Calculated properties

We ran DFT (r2SCAN) on Ge2SnTe4 (No. 12) and found that its lattice constant a is 15.97 Å, its lattice constant b is 4.107 Å, its lattice constant c is 7.261 Å, its density is 6.033 g/cm³, its mean distance to the nearest neighbour is 2.905 Å and its β of the conventional cell is 116.5 °. We ran DFT (r2SCAN) on the point defect C_i^{×} in Ti2PtCu (No. 123) (32-site supercell) and found that its largest shift of a host atom is 0.084 Å. When the (001) surface of GaNbO4 (P2/c) (7.4 Å film) is calculated with DFT (PBEsol), the surface energy is 1.38 J/m2. When the (10-10) face of PbSnS2 (No. 164) (film 8.3 angstroms in thickness) is calculated with HISS, the electron affinity is 3.86 eV.